Simulation summary

When orthorhombic FeCo2B in Pnma is calculated with phonons alone in PBEsol, with the spins held in order, at 300 K, the mean free path of conduction electrons at 300 K limited by lattice vibrations alone is 7.5 nm and the ρph(300 K) is 29.70 μΩ cm.

When orthorhombic MnFeCo6 in Amm2 is calculated with phonons alone in PBEsol, with the spins held in order, at 300 K, the mean free path of conduction electrons at 300 K limited by lattice vibrations alone is 26.9 nm and the ρph(300 K) is 7.63 μΩ cm.

When L10 MnGa in P4/mmm is calculated with phonons alone in PBEsol, with the spins held in order, at 300 K (remark: relaxed again to a c axis 6% shorter than its try's), the mean free path of conduction electrons at 300 K limited by lattice vibrations alone is 8.7 nm and the ρph(300 K) is 19.60 μΩ cm.

We ran phonons alone in PBEsol, with the spins held in order, at 300 K on cubic GdPt3 in Pm-3m and found that its mean free path of conduction electrons at 300 K limited by lattice vibrations alone is 11.0 nm and its ρph(300 K) is 14.08 μΩ cm.

When hexagonal Mn3Sn2Ge in P6/mmm is calculated with phonons alone in PBEsol, with the spins held in order, at 300 K, the mean free path of conduction electrons at 300 K limited by lattice vibrations alone is 16.2 nm and the ρph(300 K) is 11.22 μΩ cm.

We ran phonons alone in PBEsol, with the spins held in order, at 300 K on rhombohedral FeIr in R-3m and found that its mean free path of conduction electrons at 300 K limited by lattice vibrations alone is 5.7 nm and its ρph(300 K) is 12.53 μΩ cm.

We ran phonons alone in PBEsol, with the spins held in order, at 300 K on monoclinic Fe6Ga2Al in C2/m and found that its mean free path of conduction electrons at 300 K limited by lattice vibrations alone is 11.5 nm and its ρph(300 K) is 15.30 μΩ cm.

We ran phonons alone in PBEsol, with the spins held in order, at 300 K on B2 MnNi in Pm-3m and found that its mean free path of conduction electrons at 300 K limited by lattice vibrations alone is 61.3 nm and its ρph(300 K) is 3.24 μΩ cm.

We ran phonons alone in PBEsol, with the spins held in order, at 300 K on monoclinic FeSiB in C2/m and found that its mean free path of conduction electrons at 300 K limited by lattice vibrations alone is 6.6 nm and its ρph(300 K) is 81.30 μΩ cm.